oxygen vacancy in amorphous In–Ga–Zn–O (In:Ga:Zn = 2:3:1), realization no. 4 of the 174-atom cell by DD-PBE0 + transition-state theory with r2SCAN prefactors (remark: a learned potential made the glass; not checked against measurements; corrected for the glass's own relaxation) -> log10 of the defect's diffusivity in cm²/s (at 100 °C, Fermi level at the conduction band minimum, with trapping at charge 0) -25.8, log10 of the defect's diffusivity in cm²/s (at 200 °C, Fermi level at the conduction band minimum, with trapping at charge 0) -20.3, log10 of the defect's diffusivity in cm²/s (at 300 °C, Fermi level at the conduction band minimum, with trapping at charge 0) -16.7, log10 of the defect's diffusivity in cm²/s (at 400 °C, Fermi level at the conduction band minimum, with trapping at charge 0) -14.2